Simulation summary

Compound	Space group	Theory	Remark	me* [mₑ]
HfZrTiGeO8	P2, #3	PBEsol	doubtful	1.13
ordered Al0.5In0.5P	P-4m2, #115	WC	-	0.33